First-principles data

amorphous InZnO_x (In/Zn = 1/1), In atom (bonded to 5 O; 3.09 Å from the defect) at an O vacancy holding one H (charge +1; as H on metal; the missing O was bonded to 1 In and 3 Zn; nearest metals Zn at 1.9 Å, Zn at 2.0 Å, Zn at 2.1 Å, Zn at 2.7 Å and In at 3.0 Å); HSE06 on r2SCAN geometries (remark: such values missed their lab check, which had only other elements; a learned potential made the glass; includes a lasting rearrangement of the glass; the sign means little, as η is near 1); ¹¹⁵In quadrupolar coupling constant C_Q 216 MHz
SiO$_2$/Si(110), Si atom (bonded to 3 Si at 2.35 to 2.41 Å; 3.5 Å from the defect's centre; 8.4 Å into the Si from the interface) at a Si vacancy (charge -2; 6.7 Å into the Si from the interface) in a stack; HSE06 ΔSCF (remark: atoms' shifts narrowly missed their lab check; one small model of the interface; the frozen core made Si's shifts 12% too large in test molecules); Si 2p core-level shift relative to the same atom in the defect-free structure -0.99 eV
free-standing Hf$_{0.5}$Zr$_{0.5}$O$_2$ slab (parent phase: monoclinic P21/c, orientation: (010), cation layers: 6), Hf and Zr planes interleaved one by one, at the film's relaxed in-plane lattice constants, as-cut reference areas, both faces bare; r2SCAN+rVV10 (remark: not checked against measurements); ⟨d$_M$–O⟩ for μ_2-O at the lower-E$_{vac}$ surface 1.98 Å; average Bader charge of O bonded to 2 cations at the surface with the lower vacuum level -1.24 e; ⟨d$_M$–O⟩ for μ_4-O at the lower-E$_{vac}$ surface 2.22 Å; average Bader charge of O bonded to 4 cations at the surface with the lower vacuum level -1.37 e
diamond cubic Si (Fd$\bar{3}$m, no. 227), substitutional N adjacent to substitutional Au (N$_{Si}$–Au$_{Si}$), charge -1, spin 1/2, about Cs symmetry, nucleus: Si with 4 Si at 2.36 Å, 5.87 Å from the atom with the most spin, mean of 2 alike; PBEsol on HSE06 geometries; Voronoi atomic spin population ρ 0.015 electrons
gas-phase reaction SeHPh → SeH + Ph; a collision-limit estimate on ωB97M-V//PBE0-D3(BJ) (remark: not checked against measurements); log10 of an upper bound on the high-pressure rate constant in s⁻¹ at 200 °C -16.6; log10 of an upper bound on the high-pressure rate constant in s⁻¹ at 300 °C -10.7; log10 of an upper bound on the high-pressure rate constant in s⁻¹ at 400 °C -6.5
a Si dangling bond (backed by three Si) near the interface of Hf0.5Zr0.5O2/SiO2 on Si(001), 0.7 Å into the Si from interface 4, the lower (001) face of Si against SiO2, Fermi level at the VBM of Si, against H2 molecules; r2SCAN (remark: one site in one model; a lower electronic state wasn't relaxed; not checked against measurements); E^f (q = +1), H-passivated site as reference 1.20 eV
diffusive transport of B in a bulk bcc W matrix; PBEsol (remark: the same calculation in r2SCAN missed its lab check); overall diffusion activation energy (migration plus any defect formation) 1.60 eV
tetragonal (P42/nmc) ZrO2 with Sr on 3.12% of the cation sites and Mo on 3.12% of the cation sites, stress-free, one quasi-random Zr30SrMoO64 cell; HSE06 (remark: not checked against measurements); computed band-gap energy (counting any defect levels) 3.99 eV
the reaction N2H4* → 2 NH2* on Ru(0001) precovered with 1.9 (Cp) per nm², 1.59 nm² cell; optB88-vdW//rev-vdW-DF2 (remark: the same calculation in rev-vdW-DF2 missed its lab check on clean surfaces' barriers); barrier height from the adsorbed reactant to the transition state 0.27 eV; activation barrier for the back reaction starting from separately adsorbed products 2.17 eV
the reaction Mo((CH3)3CN)2(N(CH3)2)2* → Mo(CH3C(CH2)(CH3)N)((CH3)3CN)(N(CH3)2)2* + H* on Mo(110) precovered with 9.1 O per nm², 1.75 nm² cell; optB88-vdW//rev-vdW-DF2 (remark: the same calculation in rev-vdW-DF2 missed its lab check on clean surfaces' barriers; the layer rearranges into a higher form than its reference, and a lower one may exist); barrier height from the adsorbed reactant to the transition state 1.37 eV
t-HfO$_2$ (112) slab in vacuum (P42/nmc, 8 cation layers), 3 adsorbed HCl per face per 36 Å² surface unit cell, indices based on a 3.6 × 3.6 × 5.2 Å unit cell; r2SCAN+rVV10 (remark: not checked against measurements; it may have no barrier to the lower form; only metastable); bond length averaged over surface chlorine atoms attached to 1 cation 2.61 Å; avg. Bader charge of surface Cl (1-fold cation-coordinated) -0.67 e; average bond length of 3-fold coordinated surface Cl 2.71 Å; average Bader charge of 3-fold coordinated surface Cl -0.68 e; average bond length of 3-fold coordinated surface O 2.06 Å; average Bader charge of 3-fold coordinated surface O -1.28 e
underdense amorphous InGaZnO$_4$ of density 4.75 g/cm³, O atom (bonded to 1 Ga and 2 Zn; 3.64 Å from the defect) at interstitial H (charge +1; as a hydroxyl; nearest metals Ga at 2.4 Å, In at 2.7 Å, Ga at 3.3 Å, Zn at 3.5 Å and Ga at 3.7 Å); r2SCAN (remark: such values missed their lab check; a learned potential made the glass); oxygen-17 quadrupolar coupling C_Q 4.66 MHz; electric-field-gradient (EFG) asymmetry η 0.49